Calculated properties

When trigonal Nb3ReS4Se4 (space group P3m1) is calculated with rev-vdW-DF2, the formation energy is -0.85 eV/atom.